{"formula": "Y₂Ir₃CoGa₄", "sg": "P-4m2, tetragonal", "case": "V_Ir⁰ center (4-fold site), 30-atom simulation cell", "xc": "r²SCAN", "density of states within about 0.4 eV of the Fermi energy [states/eV per atom]": 0.542}
{"formula": "Pd2CuSn", "sg": "P4/mmm", "xc": "MS0", "density of states within about 0.4 eV of the Fermi energy [states/eV per atom]": 0.471}